| Formula | Symmetry | Functional | Result |
|---|---|---|---|
| NiIr2O5 | C2/m | r²SCAN+U | density 10.44 g/cm3; signed distance to the hull of all other phases (positive above) 53 meV per atom; density of states at the Fermi energy 0.35 per eV per atom |
| Ba3Fe2Sc2As2O5 | I4/mmm | DFT (r2SCAN) | density 5.69 g/cm3; atomization energy per atom 5.59 eV per atom |
| WMn | Pm-3m | DFT (r2SCAN) | density 14.29 g/cm3; signed distance to the hull of all other phases (positive above) 272 meV per atom; atomization energy per atom 5.33 eV per atom; density of states at the Fermi energy 0.88 per eV per atom |
| Cu2MnCl4 | I-42m | hybrid DFT (HSE06) | calculated band gap 3.14 eV |
| CuCoScF7 | P2_1/c | r²SCAN+U | mean atomic volume 12.3 Å³ per atom |
| CaAs2Se4 | Pc | DFT (r2SCAN) | net magnetic moment μ 0.00 Bohr magnetons per atom |
| TiVO4 | Cmmm | HSE06, on the structure from r²SCAN+U, of the electrons alone, at long wavelengths | refr. index 2.612; Δn 0.127 |
| AuRhS2 | R-3m | DFT (r2SCAN) | mean atomic volume 19.0 Å³ per atom |
| Cr2RuS5 | Cm | r²SCAN+rVV10 | mean atomic volume 16.2 Å³ per atom |
| HoFe2Ge2 | I4/mmm | DFT (r2SCAN) | G 58 GPa; modulus of elasticity 148 GPa |
| CaCu3O4 | Cmmm | r²SCAN+U+rVV10 | density 5.17 g/cm3; signed distance to the hull of all other phases (positive above) 75 meV per atom |
| Cs35Au36(10-10) | P-6m2 | DFT (r2SCAN) | surface energy γ 0.19 J/m^2 |
| CaSiO3 | P2_1/m | DFT (r2SCAN) | G 56 GPa; modulus of elasticity 142 GPa |
| Cu2Be2GeO5 | P2_1/m | r²SCAN+rVV10 | mean atomic volume 9.0 Å³ per atom |
| Ti6AlC4 | Cmcm | DFT (r2SCAN) | G 137 GPa; modulus of elasticity 332 GPa |
| AlNbMoO7 | P-3m1 | r²SCAN+rVV10 | calculated E_g^dir 2.72 eV |